Calculations on the gas-phase protolysis MnCp2 + CH3C(O)OH → Mn(CH3C(O)O)Cp + CpH with transition-state theory with Eckart tunneling on PW6B95-D3(BJ)//ωB97X-D3(BJ) (remark: the same calculation in ωB97M-V missed its lab check on rates; a ground state's spin is unsure) yield a log10 of the bimolecular rate constant in cm³/(molecule·s) at 100 °C (high-pressure limit) of -15.2, a log10 of the bimolecular rate constant in cm³/(molecule·s) at 200 °C (high-pressure limit) of -15.0, a log10 of the bimolecular rate constant in cm³/(molecule·s) at 300 °C (high-pressure limit) of -14.9 and a log10 of the bimolecular rate constant in cm³/(molecule·s) at 400 °C (high-pressure limit) of -14.8. Calculations on the ligand-exchange reaction SiH$_{2}$Br$_{2}$ + SiH$_{4}$ → SiH$_{3}$Br + SiH$_{3}$Br in the gas phase with transition-state theory with Eckart tunneling on ωB97M-V//ωB97X-D3(BJ) (remark: not checked against measurements) yield a log10 of the bimolecular rate constant in cm³/(molecule·s) at 100 °C (high-pressure limit) of -37.1, a log10 of the bimolecular rate constant in cm³/(molecule·s) at 200 °C (high-pressure limit) of -31.9, a log10 of the bimolecular rate constant in cm³/(molecule·s) at 300 °C (high-pressure limit) of -28.5 and a log10 of the bimolecular rate constant in cm³/(molecule·s) at 400 °C (high-pressure limit) of -26.1. Calculations on the formation of RhH$_{2}$(NH$_{2}$)(PF$_{3}$)$_{3}$ from RhH(PF$_{3}$)$_{3}$ and NH$_{3}$ by gas-phase oxidative addition with transition-state theory with Eckart tunneling on PW6B95-D3(BJ)//ωB97X-D3(BJ) (remark: the same calculation in ωB97M-V missed its lab check on rates; in ωB97M-V at 300 °C it's limited by the product's own Gibbs energy, so only an upper bound; a species has a lower, rearranged form; needs a change of spin, so may be far slower; may be far slower at low pressure; a path in another spin may be far faster; a species is a high-lying triplet, not what would really form) yield a log10 of the high-pressure-limit rate constant (cm³ molecule⁻¹ s⁻¹) for the singlet pathway at 100 °C of -49.3, a log10 of the high-pressure-limit rate constant (cm³ molecule⁻¹ s⁻¹) for the singlet pathway at 200 °C of -41.2, a log10 of the high-pressure-limit rate constant (cm³ molecule⁻¹ s⁻¹) for the singlet pathway at 300 °C of -35.9 and a log10 of the high-pressure-limit rate constant (cm³ molecule⁻¹ s⁻¹) for the singlet pathway at 400 °C of -32.1. With transition-state theory with Eckart tunneling on PBE0-D3(BJ)//ωB97X-D3(BJ), we obtain for the silyl-transfer reaction InCl$_{3}$ + Si$_{2}$Cl$_{6}$ → In(SiCl$_{3}$)Cl$_{2}$ + SiCl$_{4}$ in the gas phase (remark: not checked against measurements) a log10 of the bimolecular rate constant in cm³/(molecule·s) at 100 °C (high-pressure limit) of -33.9, a log10 of the bimolecular rate constant in cm³/(molecule·s) at 200 °C (high-pressure limit) of -30.0, a log10 of the bimolecular rate constant in cm³/(molecule·s) at 300 °C (high-pressure limit) of -27.4 and a log10 of the bimolecular rate constant in cm³/(molecule·s) at 400 °C (high-pressure limit) of -25.6. Calculations on the abstraction SiF$_{4}$(g) + GeH$_{3}$(g) → SiF$_{3}$(g) + GeH$_{3}$F(g) with transition-state theory with Eckart tunneling on PW6B95-D3(BJ)//ωB97X-D3(BJ) yield a log10 of the bimolecular rate constant in cm³/(molecule·s) at 100 °C (high-pressure limit) of -34.4, a log10 of the bimolecular rate constant in cm³/(molecule·s) at 200 °C (high-pressure limit) of -29.7, a log10 of the bimolecular rate constant in cm³/(molecule·s) at 300 °C (high-pressure limit) of -26.7 and a log10 of the bimolecular rate constant in cm³/(molecule·s) at 400 °C (high-pressure limit) of -24.5. Calculations on the gas-phase formation of WH$_{3}$(O)F and SiH$_{3}$F from WH$_{2}$(O)F$_{2}$ and SiH$_{4}$ via ligand exchange with transition-state theory with Eckart tunneling on PBE0-D3(BJ)//ωB97X-D3(BJ) (ωB97X-V for some structures) (remark: not checked against measurements) yield a log10 of the bimolecular rate constant in cm³/(molecule·s) at 100 °C (high-pressure limit) of -18.6, a log10 of the bimolecular rate constant in cm³/(molecule·s) at 200 °C (high-pressure limit) of -17.5, a log10 of the bimolecular rate constant in cm³/(molecule·s) at 300 °C (high-pressure limit) of -16.8 and a log10 of the bimolecular rate constant in cm³/(molecule·s) at 400 °C (high-pressure limit) of -16.2. With transition-state theory with Eckart tunneling on ωB97M-V//ωB97X-D3(BJ), we obtain for the gas-phase reaction of VCl$_{4}$ with HN(CH$_{3}$)$_{2}$ to form V(N(CH$_{3}$)$_{2}$)Cl$_{3}$ by proton transfer and HCl elimination (remark: this method missed its lab check on rates) a log10 of the bimolecular rate constant in cm³/(molecule·s) at 100 °C (high-pressure limit) of -17.6, a log10 of the bimolecular rate constant in cm³/(molecule·s) at 200 °C (high-pressure limit) of -16.9, a log10 of the bimolecular rate constant in cm³/(molecule·s) at 300 °C (high-pressure limit) of -16.4 and a log10 of the bimolecular rate constant in cm³/(molecule·s) at 400 °C (high-pressure limit) of -15.9. Calculations on the gas-phase ligand exchange Ni(acac)2 + Al(CH3)2Cl → Ni(acac)Cl + Al(acac)(CH3)2 (acac: acetylacetonate) with transition-state theory with Eckart tunneling on r2SCAN-D4//ωB97X-D3(BJ) (remark: not checked against measurements; in ωB97M-V at 300 °C it's limited by collisions, so only an upper bound; a ground state's spin is unsure; overstated, as the saddle lies below the reactants) yield a log10 of the bimolecular rate constant in cm³/(molecule·s) at 100 °C (high-pressure limit) of -9.6, a log10 of the bimolecular rate constant in cm³/(molecule·s) at 200 °C (high-pressure limit) of -9.6, a log10 of the bimolecular rate constant in cm³/(molecule·s) at 300 °C (high-pressure limit) of -10.1 and a log10 of the bimolecular rate constant in cm³/(molecule·s) at 400 °C (high-pressure limit) of -11.0. Calculations on the gas-phase ligand transfer SiH$_{2}$I$_{2}$ + Si(CH$_{3}$)$_{3}$N(CH$_{3}$)$_{2}$ → SiHI$_{2}$N(CH$_{3}$)$_{2}$ + SiH(CH$_{3}$)$_{3}$ with transition-state theory with Eckart tunneling on ωB97M-V//ωB97X-D3(BJ) (remark: not checked against measurements) yield a log10 of the bimolecular rate constant in cm³/(molecule·s) at 100 °C (high-pressure limit) of -30.3, a log10 of the bimolecular rate constant in cm³/(molecule·s) at 200 °C (high-pressure limit) of -27.5, a log10 of the bimolecular rate constant in cm³/(molecule·s) at 300 °C (high-pressure limit) of -25.6 and a log10 of the bimolecular rate constant in cm³/(molecule·s) at 400 °C (high-pressure limit) of -24.3. Calculations on the protolytic elimination of CH$_{4}$ from Pt(CH$_{3}$)$_{2}$(CO)$_{2}$ + CH$_{3}$CH$_{2}$OH to form Pt(CH$_{3}$CH$_{2}$O)(CH$_{3}$)(CO)$_{2}$ in the gas phase with transition-state theory with Eckart tunneling on PBE0-D3(BJ)//ωB97X-D3(BJ) (remark: the same calculation in ωB97M-V missed its lab check on rates) yield a log10 of the bimolecular rate constant in cm³/(molecule·s) at 100 °C (high-pressure limit) of -36.2, a log10 of the bimolecular rate constant in cm³/(molecule·s) at 200 °C (high-pressure limit) of -32.0, a log10 of the bimolecular rate constant in cm³/(molecule·s) at 300 °C (high-pressure limit) of -29.1 and a log10 of the bimolecular rate constant in cm³/(molecule·s) at 400 °C (high-pressure limit) of -27.0. Calculations on the gas-phase protolysis SiH2(OCH3)2 + H2 → SiH3OCH3 + CH3OH with transition-state theory with Eckart tunneling on CCSD(T)//ωB97X-D3(BJ) (remark: the same calculation in ωB97M-V missed its lab check on rates) yield a log10 of the bimolecular rate constant in cm³/(molecule·s) at 100 °C (high-pressure limit) of -43.5, a log10 of the bimolecular rate constant in cm³/(molecule·s) at 200 °C (high-pressure limit) of -36.8, a log10 of the bimolecular rate constant in cm³/(molecule·s) at 300 °C (high-pressure limit) of -32.5 and a log10 of the bimolecular rate constant in cm³/(molecule·s) at 400 °C (high-pressure limit) of -29.4. With transition-state theory with Eckart tunneling on r2SCAN-D4//ωB97X-D3(BJ), we obtain for the gas-phase protolysis GeH4 + PH3 → GeH3PH2 + H2 (remark: the same calculation in ωB97M-V missed its lab check on rates) a log10 of the bimolecular rate constant in cm³/(molecule·s) at 100 °C (high-pressure limit) of -42.9, a log10 of the bimolecular rate constant in cm³/(molecule·s) at 200 °C (high-pressure limit) of -36.7, a log10 of the bimolecular rate constant in cm³/(molecule·s) at 300 °C (high-pressure limit) of -32.4 and a log10 of the bimolecular rate constant in cm³/(molecule·s) at 400 °C (high-pressure limit) of -29.3.